DFT results

At the r²SCAN level, Ga5P3Se3 (Pmm2) shows a bulk over shear modulus of 1.62, a longitudinal sound speed of 4.87 km/s, a transverse sound speed of 2.84 km/s, a mean sound speed of 3.15 km/s, a Debye temperature of 333 K and a minimum lattice thermal conductivity of 0.74 W/(m K).

At the r²SCAN level, GaGe<sub>2</sub>Si (I-42d) shows a formation energy of 0.1 eV/atom.

At the r2SCAN+rVV10 level, Cu<sub>5</sub>(NH<sub>3</sub>)<sub>4</sub>(CN)<sub>6</sub> (P2<sub>1</sub>/c) shows an electrons per atom (filled shells, H 1s) of 0.5 and a band centre from the valence band top (filled shells, H 1s) of -8.06 eV.

According to r²SCAN, CaRuO4F (C2/m) has a field gradient Vzz (Ca) of -2.39 ×10²¹ V/m², a field gradient's asymmetry (Ca) of 0.49, a quadrupole coupling size (Ca) of 2.36 MHz, a highest NQR line (Ca) of 0.493 MHz, a field gradient Vzz (Ru) of -14.3 ×10²¹ V/m² and a field gradient's asymmetry (Ru) of 0.12.

According to r2SCAN+rVV10, Rb<sub>3</sub>U<sub>3</sub>ZrS<sub>8</sub> (R-3m) has a net magnetic moment of 0.6 μB/atom.

According to r²SCAN, ScCo<sub>4</sub>Al (F-43m) has a states at the Fermi level of 1.08 per eV per atom.

At the r²SCAN level, Mg<sub>6</sub>Pt<sub>2</sub>Sn (Immm) shows a volume of 21 Å³/atom.

At the r²SCAN level, CaY12Co6 (Im-3) shows a mean Bader basin volume (Ca) of 20.5 Å³, a mean Bader basin volume (Y) of 24.8 Å³ and a mean Bader basin volume (Co) of 27.6 Å³.

At the r2SCAN+rVV10 level, Cs<sub>2</sub>Mg<sub>2</sub>Te<sub>2</sub>Se (C2/m) shows a volume of 37 Å³/atom.

According to r2SCAN+rVV10, CsCdP (P4/nmm) has an electron mass (in the ab plane) of 0.21 m_e and an electron mass (along c) of 1.2 m_e.

At the r²SCAN level, Rb<sub>2</sub>LiYF<sub>6</sub> (Fm-3m) shows a formation energy of -3.6 eV/atom.

At the r²SCAN level, BaSrIn (C2/m) shows a plasma frequency of 1.08 eV, a rms Fermi velocity of 2.42 ×10⁵ m/s, a resistivity times mean free path of 113 ×10⁻¹⁶ Ω m², a lowest plasma frequency of 0.77 eV, a highest plasma frequency of 1.49 eV and a resistivity times mean free path along best axis of 64.4 ×10⁻¹⁶ Ω m².

At the r²SCAN level, Cs<sub>2</sub>TlMg<sub>2</sub>F<sub>7</sub> (I4/mmm) shows an energy above hull of 13 meV/atom, a cohesive energy of 4.31 eV/atom, a density of 5.52 g/cm³ and a formation energy with spin-orbit coupling of -3.209 eV/atom.

According to r²SCAN, Cr<sub>2</sub>Ni<sub>3</sub>Pt<sub>3</sub> (Pmmm) has a field gradient Vzz (Cr) of 0.66 ×10²¹ V/m², a field gradient's asymmetry (Cr) of 0.79, a quadrupole coupling size (Cr) of 2.40 MHz and a highest NQR line (Cr) of 1.32 MHz.

At the r2SCAN+rVV10 level, CuI (P-3m1) shows an electrons per atom (filled shells, Cu 3d) of 9.9, a band centre from the valence band top (filled shells, Cu 3d) of -1.77 eV, an electrons per atom (filled shells, I 5p) of 5.4 and a band centre from the valence band top (filled shells, I 5p) of -3.53 eV.

According to r²SCAN, Sc2AsSe (R-3m) has an interband ε2 (3 eV) of 8.0 and an interband ε2 (5 eV) of 10.